First-principles data

DFT-PBEsol run on tetragonal (P42/nmc) Hf0.5Zr0.5O2 with Al on 6.25% of the cation sites and W on 3.12% of the cation sites, stress-free, one quasi-random Zr15Hf14Al2WO64 cell (remark: the same calculation in r2SCAN+rVV10 missed its lab check; the tetragonal cell is distorted, and is tetragonal only on average) finished: energy relative to the polar Pca21 phase = 8.1 meV per formula unit
DFT (r2SCAN) run on Y-Mo co-doped Pbcn HfO2 (6.25 cat.% Y, 3.12 cat.% Mo), stress-free, one quasi-random Hf29Y2MoO64 cell (remark: not checked against measurements) finished: energy relative to the polar Pca21 phase = 20.3 meV per formula unit